DFT results

Crystal	Case	Method	Remark	Result
amorphous InGaZnO4 (cooled at 270 K/ps)	O atom (bonded to 2 Ga and 1 Zn; 2.80 Å from the defect) at interstitial H (charge -1; as a hydroxyl; nearest metals Zn at 2.4 Å, Ga at 2.4 Å, Ga at 2.8 Å, Ga at 3.4 Å and Ga at 3.6 Å)	DFT-r2SCAN	such values missed their lab check; a learned potential made the glass; metals trap two of the electrons, and in HSE06 such forms are almost never as stable as charge +1; includes a lasting rearrangement of the glass	C_Q(¹⁷O) 4.85 MHz; electric field gradient asymmetry parameter 0.26
gas-phase ligand exchange Cu(Me-amd) + Si2H6 → CuH + CH3NC(CH3)N(CH3)SiH2SiH3	Me-amd: N,N'-dimethylacetamidinate	transition-state theory with Eckart tunneling on ωB97M-V//ωB97X-D3(BJ)	not checked against measurements; overstated, as the saddle lies below the reactants; the pair may be trapped as a complex	log10 of the high-pressure-limit rate constant (cm³ molecule⁻¹ s⁻¹) at 100 °C -9.6; log10 of the high-pressure-limit rate constant (cm³ molecule⁻¹ s⁻¹) at 200 °C -9.9; log10 of the high-pressure-limit rate constant (cm³ molecule⁻¹ s⁻¹) at 300 °C -10.7; log10 of the high-pressure-limit rate constant (cm³ molecule⁻¹ s⁻¹) at 400 °C -11.5
Si-doped tetragonal Hf0.5Zr0.5O2 (P42/nmc) with 3.12% of the cation sites substituted	stress-free, one quasi-random Zr16Hf15SiO64 cell	r2SCAN+rVV10	-	average Bader charge of Si 3.30 e; average Bader charge of Hf 2.74 e; average Bader charge of Zr 2.70 e; average Bader charge of O -1.37 e
polar orthorhombic (Pca21) Hf0.5Zr0.5O2 with Y on 6.25% of the cation sites and compensating vacancies on 1.56% of the O sites	clamped to the polar phase's (111) plane at -3% biaxial strain, in its own lowest orientation, one quasi-random Hf15Zr15Y2O63 cell	r2SCAN+rVV10	not checked against measurements	energy referenced to the polar Pca21 film -1.1 meV per formula unit